First-principles data

## FeSi-type ruthenium monosilicide
derived from HSE06, and from the study of doping limits (r2SCAN, against HSE06's band edges) results
Fermi energy range ΔE_F between the two doping limits: 2.22 eV

## Ga7AlAs8 (F-43m)
derived from HSE06, and from the study of doping limits (r2SCAN, against HSE06's band edges) results
Fermi energy range ΔE_F between the two doping limits: 2.39 eV

## Pr2PtO4 (Cmce)
derived from HSE06, and from the study of doping limits (r2SCAN, against HSE06's band edges) results
Fermi energy range ΔE_F between the two doping limits: 1.11 eV

## CsCdP (P4/nmm)
derived from HSE06, and from the study of doping limits (r2SCAN+rVV10, against HSE06's band edges) results
Fermi energy range ΔE_F between the two doping limits: 1.74 eV

## MgHg3Te4 (P-43m)
derived from HSE06, and from the study of doping limits (r2SCAN+rVV10, against HSE06's band edges) results
Fermi energy range ΔE_F between the two doping limits: 1.01 eV

## SnIrSe (P21/c)
derived from HSE06, and from the study of doping limits (r2SCAN, against HSE06's band edges) results
Fermi energy range ΔE_F between the two doping limits: 1.79 eV

## SrMg2Sb2 (P-3m1)
derived from HSE06, and from the study of doping limits (r2SCAN, against HSE06's band edges) results
Fermi energy range ΔE_F between the two doping limits: 2.13 eV

## CuMg2InSe4 (Cm)
derived from HSE06, and from the study of doping limits (r2SCAN, against HSE06's band edges) results
Fermi energy range ΔE_F between the two doping limits: 0.86 eV

## BeGeAsP (Cc)
derived from HSE06, and from the study of doping limits (r2SCAN, against HSE06's band edges) results
Fermi energy range ΔE_F between the two doping limits: 1.58 eV

## strontium zincate (Pnma)
derived from HSE06, and from the study of doping limits (r2SCAN+rVV10, against HSE06's band edges) results
Fermi energy range ΔE_F between the two doping limits: 3.54 eV

## ZnAlAsS (Pmn21)
derived from HSE06, and from the study of doping limits (r2SCAN, against HSE06's band edges) results
Fermi energy range ΔE_F between the two doping limits: 1.44 eV

## BaAs2S4 (P21/c)
derived from HSE06, and from the study of doping limits (r2SCAN+rVV10, against HSE06's band edges) results
Fermi energy range ΔE_F between the two doping limits: 0.81 eV

## Al2AsP (P-4m2)
derived from HSE06, and from the study of doping limits (r2SCAN+rVV10, against HSE06's band edges) results
Fermi energy range ΔE_F between the two doping limits: 3.16 eV

## TiSn2O6 (P42/mnm)
derived from HSE06, and from the study of doping limits (r2SCAN, against HSE06's band edges) results
Fermi energy range ΔE_F between the two doping limits: 3.05 eV

## InAlSb2 (P-4m2)
derived from HSE06, and from the study of doping limits (r2SCAN+rVV10, against HSE06's band edges) results
Fermi energy range ΔE_F between the two doping limits: 1.90 eV

## Sr2ZnN2 (I4/mmm)
derived from HSE06, and from the study of doping limits (r2SCAN+rVV10, against HSE06's band edges) results
Fermi energy range ΔE_F between the two doping limits: 2.04 eV

## GeSi7 (P-43m)
derived from HSE06, and from the study of doping limits (r2SCAN+rVV10, against HSE06's band edges) results
Fermi energy range ΔE_F between the two doping limits: 3.72 eV

## CaFe2O4-type strontium yttrate
derived from HSE06, and from the study of doping limits (r2SCAN, against HSE06's band edges) results
Fermi energy range ΔE_F between the two doping limits: 4.19 eV

## Mg4ZnO5 (R-3m)
derived from HSE06, and from the study of doping limits (r2SCAN, against HSE06's band edges) results
Fermi energy range ΔE_F between the two doping limits: 3.51 eV

## Cu2ZnGeTeSe3 (P1)
derived from HSE06, and from the study of doping limits (r2SCAN+rVV10, against HSE06's band edges) results
Fermi energy range ΔE_F between the two doping limits: 0.48 eV

## inverse spinel dizinc stannate (Imma)
derived from HSE06, and from the study of doping limits (r2SCAN, against HSE06's band edges) results
Fermi energy range ΔE_F between the two doping limits: 2.18 eV

## BaSb2S4 (P21/c)
derived from HSE06, and from the study of doping limits (r2SCAN+rVV10, against HSE06's band edges) results
Fermi energy range ΔE_F between the two doping limits: 1.39 eV

## PrH2I (R-3m)
derived from HSE06, and from the study of doping limits (r2SCAN+rVV10, against HSE06's band edges) results
Fermi energy range ΔE_F between the two doping limits: 1.80 eV

## ZnZrN2 (Pna21)
derived from HSE06, and from the study of doping limits (r2SCAN, against HSE06's band edges) results
Fermi energy range ΔE_F between the two doping limits: 0.99 eV